Computed values

Task: estimate the PBE+D3 result for Zn2STe (space group R3m, No. 160).
Answer: harmonic mean of the directional hole effective masses 0.210 m_e

Q: What does LDA give for GeZn2O3 (space group P63mc)?
A: The harmonic mean of the directional hole effective masses is 2.757 m_e.

Q: What does GFN1-xTB (tight binding) give for MoW3S5Se3 (space group Pm, No. 6) (at 4 GPa)?
A: The harmonic mean of the directional hole effective masses is 0.566 m_e.

Q: What does PBEsol give for HfZrO4 (space group Pc)?
A: The harmonic mean of the directional hole effective masses is 1.832 m_e.

Q: What does LDA give for Mg2Li2NP (space group R3m, No. 160)?
A: The harmonic mean of the directional hole effective masses is 0.364 m_e.

Task: estimate the GLLB-SC result for ilmenite-type SnMgO3.
Answer: harmonic mean of the directional hole effective masses 2.112 m_e

Q: What does PBE+D3 give for wurtzite AlP (on the lattice of GaP)?
A: The harmonic mean of the directional hole effective masses is 0.431 m_e.

Task: estimate the LDA result for Cu3TeS3Cl (space group R3m, No. 160) (-0.5% biaxial strain in the (11-20) plane).
Answer: harmonic mean of the directional hole effective masses 0.847 m_e

Q: What does PBEsol give for TiZrPb2O6 (space group P4/mmm, No. 123)?
A: The harmonic mean of the directional hole effective masses is 0.452 m_e.

Task: estimate the PBE result for Sc4GaN5 (space group R-3m).
Answer: harmonic mean of the directional hole effective masses 0.656 m_e

Q: What does r2SCAN+rVV10 give for AlScLu2O6 (space group I4/m, No. 87) (remark: doubtful)?
A: The harmonic mean of the directional hole effective masses is 1.302 m_e.

Q: What does PBEsol give for SbIn3O6 (space group R3, No. 146)?
A: The harmonic mean of the directional hole effective masses is 1.813 m_e.

Q: What does r2SCAN give for Na2H8AsPO10 (space group Pm, No. 6) (at 3 GPa) (remark: doubtful)?
A: The harmonic mean of the directional hole effective masses is 7.774 m_e.

Task: estimate the PBE+D3(BJ) result for ReSSe (space group P-1).
Answer: harmonic mean of the directional hole effective masses 0.994 m_e

Q: What does GLLB-SC give for SnHf3S8 (space group P-3m1, No. 164)?
A: The harmonic mean of the directional hole effective masses is 0.811 m_e.

Q: What does PBEsol give for Li2PbWO6 (space group P4/m) (on the lattice of Li2TiWO6) (remark: doubtful)?
A: The harmonic mean of the directional hole effective masses is 1.333 m_e.

Q: What does optB88-vdW give for PX-phase TiPbO3?
A: The harmonic mean of the directional hole effective masses is 1.391 m_e.

Task: estimate the r2SCAN result for Cd3MnTe4 (space group Pmm2) (+1.5% biaxial strain in the (001) plane).
Answer: harmonic mean of the directional hole effective masses 0.306 m_e, largest on-site spin moment 4.406 μB, strain energy 1.823 meV/atom and ⟨σ∥⟩ (tension positive) 0.563 GPa

Task: estimate the PBEsol result for NbPb2ScO6 (space group Amm2, No. 38).
Answer: harmonic mean of the directional hole effective masses 0.619 m_e

Task: estimate the r2SCAN result for CaSrO2 (space group R-3m, No. 166) (+1.2% uniaxial strain along [0001]).
Answer: harmonic mean of the directional hole effective masses 0.891 m_e, strain energy 1.163 meV/atom and uniaxial stress (tension positive) 2.027 GPa

Q: What does LDA give for Na4Br3Cl (space group Pm-3m, No. 221) (at 0.5 GPa)?
A: The harmonic mean of the directional hole effective masses is 0.956 m_e.

Q: What does PBE give for YSc3Al2N6 (space group Pmm2)?
A: The harmonic mean of the directional hole effective masses is 0.387 m_e.

Q: What does PW91 give for GaAl3N4 (space group P3m1) (-1.5% biaxial strain in the (0001) plane)?
A: The harmonic mean of the directional hole effective masses is 0.656 m_e, the strain energy is 6.909 meV/atom and the ⟨σ∥⟩ (tension positive) is -6.856 GPa.

Q: What does PBEsol give for NaCdP (space group P63mc) (remark: doubtful: the gap is so narrow that the bands may be inverted)?
A: The harmonic mean of the directional hole effective masses is 0.123 m_e.